Ge(100)-(2×1) with coadsorbed OH and H (one pair per dimer, all OH along one edge of the dimer row), band of the antisymmetric C-H stretch of CH3 bonded to N (the highest in wavenumber of 3 such; one mode per cell) at the reacting site after the step O-H* + Hf(NEtMe)4 → O-Hf(NEtMe)3* + HNEtMe, 1.3 nm² per periodic cell by rev-vdW-DF2 (remark: not checked against measurements; the product may have lower forms) → out-of-plane IR intensity per cell 0.1 km/mol
surface reaction MoBr* + H* → Mo* + HBr* on the Si-terminated Mo5Si3(110) surface by harmonic transition-state theory on r2SCAN+rVV10//rev-vdW-DF2 (remark: the same calculation in rev-vdW-DF2 missed its lab check on barriers; the saddle is mainly another motion than the bond's breaking) → lg(k_f/s⁻¹) at 200 °C, site-normalised, unit coverages -15.0, lg(k_f/s⁻¹) at 300 °C, site-normalised, unit coverages -9.8, lg(k_f/s⁻¹) at 400 °C, site-normalised, unit coverages -6.1, log10 of the reverse reaction rate per site in s⁻¹ at unit coverages and 300 °C 12.6
*CH3CHCH2 → *CH3CHCH + *H on CoSi2(111) (Si-terminated) by optB88-vdW//rev-vdW-DF2 (remark: the same calculation in rev-vdW-DF2 missed its lab check; the saddle has no imaginary mode on a rigid slab) → intrinsic activation energy of the surface step, from the adsorbed reactant 0.65 eV, apparent activation energy relative to the gas-phase reactant 0.12 eV
H2O/β-Si3N4(0001) adsorption system with site densities of 6.0 per nm² for OH and 6.0 per nm² for NH, coverage 0.67 × 10¹⁴ cm⁻², molecular state by HSE06-D3//r2SCAN+rVV10 (remark: not checked against measurements; the surface is metastable, as it has a lower form) → adsorption energy (negative if bound) -0.58 eV